HSE06-D3(BJ)//r2SCAN+rVV10 with a ωB97M-V cluster correction gives the etch step (*O)2SiF2 + HF(g) + H2O(g) → (*O)SiF3 + *OH + H2O(g) (HF breaking the Si-O back bond, with H2O as the proton's relay; once the site has reacted with 2 HF) on bare α-quartz SiO2(0001) closed by siloxane bridges (periodic slab with a lateral area of 1.44 nm²) (remark: r2SCAN+rVV10 missed its lab check on barriers) an Ea (from the adsorbed state) of 0.38 eV, a relative TS energy (separated reactants = 0) of -0.41 eV and an E(TS) − E(adsorbed products) of 0.43 eV.
RPBE//r2SCAN+rVV10 predicts that the etch step (*Ge)SiF3 + H2O(g) → *GeH + SiF3(OH)(g) (H2O breaking the last Si-Ge back bond) on Ge(111):H (1 H per top Ge) (periodic slab with a lateral area of 1.25 nm²) (remark: r2SCAN+rVV10 missed its lab check on barriers) has an Ea (from the adsorbed state) of 1.34 eV, a relative TS energy (separated reactants = 0) of 1.49 eV, an E(TS) − E(adsorbed products) of 2.18 eV and a maximum energy increase from any state to any later state along the reaction path, counting desorption of 1.49 eV.